1. InGaZnO4 in the amorphous phase, Zn atom (bonded to 4 O; 3.43 Å from the defect) at an O vacancy (charge 0; the missing O was bonded to 3 In and 1 Ga; nearest metals In at 1.8 Å, In at 2.0 Å, In at 2.2 Å, Ga at 2.4 Å and Ga at 3.3 Å): r²SCAN (remark: not checked against measurements; a learned potential made the glass; with the core hole its sign may differ) initial-state ΔBE(Zn 1s) vs. the Zn mean in the defect-free film 0.09 eV, initial-state contribution to the Zn 1s binding energy shift, referenced to the same atom with no defect present 0.04 eV